With r2SCAN with half a core hole, we obtain for an O atom (neighbours Ga at 1.83 Å (which has 4 O), Ga at 1.97 Å (5 O), In at 2.16 Å (5 O); 3.82 Å from the defect) at an O vacancy (charge 0; the missing O was bonded to 1 Ga and 2 Zn; nearest metals Zn at 1.5 Å, Ga at 1.7 Å, Zn at 1.9 Å, Ga at 3.2 Å and In at 3.6 Å) in amorphous In-Ga-Zn oxide (In:Ga:Zn = 1:4:1) (1 eV broadening, energy scale calibrated to ZnO's measured peak) (remark: not checked against measurements; a learned potential made the glass; includes a lasting rearrangement of the glass) a peak absorption cross section at the oxygen K edge (1st peak out of 2) of 1.16 Mb and an O K-edge XAS peak cross-section (peak 2 of 2) of 1.04 Mb. Calculations on an O atom (neighbours Ga at 1.85 Å (which has 4 O), Zn at 1.95 Å (4 O), In at 2.16 Å (5 O)) in amorphous indium gallium zinc oxide with an atomic ratio of In:Ga:Zn = 3:2:1 (pristine structure from quench run 1, 1 eV line broadening, absolute energy scale set by the measured peak of ZnO) with LAK with a full core hole on r2SCAN geometries (remark: not checked against measurements; a learned potential made the glass) yield a peak absorption cross section at the oxygen K edge (1st peak out of 5) of 0.77 Mb, an O K-edge XAS peak cross-section (peak 2 of 5) of 0.86 Mb, an O K-edge XANES peak cross-section (peak 3 of 5) of 0.70 Mb, an O K-edge absorption cross section at the 4th of 5 peaks of 0.59 Mb and an O K-edge absorption cross section at the 5th of 5 peaks of 0.41 Mb. With r2SCAN with half a core hole, we obtain for an O atom (neighbours In at 2.12 Å (which has 6 O), In at 2.17 Å (6 O), In at 2.20 Å (5 O), In at 2.24 Å (7 O)) in amorphous InGaO_x (In/Ga = 3/1) (pristine structure from quench run 6, 1 eV line broadening, absolute energy scale set by the measured peak of ZnO) (remark: not checked against measurements; a learned potential made the glass) a peak absorption cross section at the oxygen K edge (1st peak out of 3) of 1.27 Mb, an O K-edge XAS peak cross-section (peak 2 of 3) of 1.08 Mb and an O K-edge XANES peak cross-section (peak 3 of 3) of 1.01 Mb. With r2SCAN with a full core hole, we obtain for an O atom (neighbours Ga at 1.84 Å (which has 4 O), Ga at 1.89 Å (4 O), Ga at 1.93 Å (4 O)) in amorphous Ga2O3 (defect-free, quenched sample 7, 1 eV broadening, energy scale calibrated to ZnO's measured peak) (remark: not checked against measurements; a learned potential made the glass) a peak absorption cross section at the oxygen K edge (1st peak out of 2) of 1.07 Mb and an O K-edge XAS peak cross-section (peak 2 of 2) of 1.08 Mb. With r2SCAN with half a core hole, we obtain for an O atom (neighbours Ga at 1.98 Å (which has 5 O), In at 2.07 Å (4 O), In at 2.08 Å (5 O); 3.18 Å from the defect) at an O vacancy (charge +2; the missing O was bonded to 2 In, 1 Ga and 1 Zn; nearest metals In at 2.3 Å, Zn at 2.5 Å, In at 3.0 Å, Ga at 3.3 Å and Ga at 3.4 Å) in amorphous InGaZnO4 cooled from the melt at 270 K/ps (spectrum broadened by 1 eV, photon energies calibrated using the experimental ZnO peak) (remark: not checked against measurements; a learned potential made the glass; includes a lasting rearrangement of the glass) a peak absorption cross section at the oxygen K edge (1st peak out of 4) of 1.03 Mb, an O K-edge XAS peak cross-section (peak 2 of 4) of 0.86 Mb, an O K-edge XANES peak cross-section (peak 3 of 4) of 0.81 Mb and an O K-edge absorption cross section at the 4th of 4 peaks of 0.43 Mb. Calculations on an O atom (neighbours Ga at 1.88 Å (which has 4 O), Ga at 1.98 Å (5 O), Ga at 2.18 Å (5 O)) in amorphous InGaO_x (In/Ga = 1/5) (pristine structure from quench run 4, 1 eV line broadening, absolute energy scale set by the measured peak of ZnO) with r2SCAN with a full core hole (remark: not checked against measurements; a learned potential made the glass) yield a peak absorption cross section at the oxygen K edge (1st peak out of 2) of 1.22 Mb and an O K-edge XAS peak cross-section (peak 2 of 2) of 0.83 Mb. Calculations on an O atom (neighbours Ga at 1.86 Å (which has 4 O), In at 2.11 Å (5 O), In at 2.11 Å (6 O); 2.78 Å from the defect) at an O vacancy (charge +2; the missing O was bonded to 3 In and 1 Ga; nearest metals In at 2.4 Å, Ga at 2.5 Å, In at 2.5 Å, In at 2.6 Å and Ga at 3.3 Å) in amorphous In-Ga oxide (In:Ga = 2:1) (1 eV broadening, energy scale calibrated to ZnO's measured peak) with LAK with a full core hole on r2SCAN geometries (remark: not checked against measurements; a learned potential made the glass; includes a lasting rearrangement of the glass) yield a peak absorption cross section at the oxygen K edge (1st peak out of 4) of 1.00 Mb, an O K-edge XAS peak cross-section (peak 2 of 4) of 0.70 Mb, an O K-edge XANES peak cross-section (peak 3 of 4) of 0.79 Mb and an O K-edge absorption cross section at the 4th of 4 peaks of 0.52 Mb. Calculations on an O atom (neighbours In at 2.11 Å (which has 6 O), In at 2.13 Å (6 O), In at 2.20 Å (5 O), In at 2.35 Å (6 O); 2.3 Å from the defect) at an O vacancy (charge +2; the missing O was bonded to 4 In; nearest metals In at 2.1 Å, In at 2.3 Å, In at 2.6 Å, In at 2.7 Å and In at 3.3 Å) in In2O3 in the amorphous phase (spectrum broadened by 1 eV, photon energies calibrated using the experimental ZnO peak) with r2SCAN with a full core hole (remark: not checked against measurements; a learned potential made the glass) yield a peak absorption cross section at the oxygen K edge (1st peak out of 4) of 1.16 Mb, an O K-edge XAS peak cross-section (peak 2 of 4) of 0.62 Mb, an O K-edge XANES peak cross-section (peak 3 of 4) of 0.69 Mb and an O K-edge absorption cross section at the 4th of 4 peaks of 0.44 Mb. With r2SCAN with half a core hole, we obtain for an O atom (neighbours Ga at 1.84 Å (which has 4 O), Ga at 1.88 Å (3 O), In at 2.17 Å (6 O); 2.49 Å from the defect) at an O vacancy (charge 0; the missing O was bonded to 1 In and 2 Ga; nearest metals Ga at 1.5 Å, In at 1.6 Å, Ga at 2.6 Å, Ga at 3.3 Å and In at 3.4 Å) in amorphous InGaO_x (In/Ga = 1/1) (spectrum broadened by 1 eV, photon energies calibrated using the experimental ZnO peak) (remark: not checked against measurements; a learned potential made the glass) a peak absorption cross section at the oxygen K edge (1st peak out of 2) of 0.94 Mb and an O K-edge XAS peak cross-section (peak 2 of 2) of 1.03 Mb. Calculations on an O atom (neighbours Ga at 1.83 Å (which has 4 O), Zn at 1.90 Å (4 O), In at 2.11 Å (6 O)) in amorphous indium gallium zinc oxide with an atomic ratio of In:Ga:Zn = 2:1:1 (pristine structure from quench run 7, 1 eV line broadening, absolute energy scale set by the measured peak of ZnO) with r2SCAN with a full core hole (remark: not checked against measurements; a learned potential made the glass) yield a peak absorption cross section at the oxygen K edge (1st peak out of 3) of 0.82 Mb, an O K-edge XAS peak cross-section (peak 2 of 3) of 0.88 Mb and an O K-edge XANES peak cross-section (peak 3 of 3) of 0.93 Mb. With r2SCAN with a full core hole, we obtain for an O atom (neighbours Ga at 1.87 Å (which has 4 O), Zn at 2.13 Å (5 O), Ga at 2.19 Å (5 O), In at 2.26 Å (6 O); 2.6 Å from the defect) at an O vacancy (charge +2; the missing O was bonded to 1 In and 2 Ga; nearest metals In at 2.2 Å, Ga at 2.4 Å, Ga at 2.8 Å, Ga at 2.9 Å and Zn at 3.0 Å) in amorphous indium gallium zinc oxide with an atomic ratio of In:Ga:Zn = 1:3:2 (spectrum broadened by 1 eV, photon energies calibrated using the experimental ZnO peak) (remark: not checked against measurements; a learned potential made the glass) a peak absorption cross section at the oxygen K edge (1st peak out of 5) of 1.26 Mb, an O K-edge XAS peak cross-section (peak 2 of 5) of 0.56 Mb, an O K-edge XANES peak cross-section (peak 3 of 5) of 0.77 Mb, an O K-edge absorption cross section at the 4th of 5 peaks of 0.66 Mb and an O K-edge absorption cross section at the 5th of 5 peaks of 0.39 Mb. With LAK with a full core hole on r2SCAN geometries, we obtain for an O atom (neighbours Zn at 1.98 Å (which has 4 O), Zn at 1.99 Å (4 O), Zn at 2.01 Å (4 O), In at 2.18 Å (3 O); 1.54 Å from the defect) at an O vacancy (charge 0; the missing O was bonded to 1 In, 1 Ga and 2 Zn; nearest metals In at 1.6 Å, Ga at 1.9 Å, Zn at 2.1 Å, Zn at 2.1 Å and Zn at 3.5 Å) in amorphous indium gallium zinc oxide with an atomic ratio of In:Ga:Zn = 1:3:6 (spectrum broadened by 1 eV, photon energies calibrated using the experimental ZnO peak) (remark: not checked against measurements; a learned potential made the glass) a peak absorption cross section at the oxygen K edge (1st peak out of 3) of 1.17 Mb, an O K-edge XAS peak cross-section (peak 2 of 3) of 0.49 Mb and an O K-edge XANES peak cross-section (peak 3 of 3) of 0.43 Mb.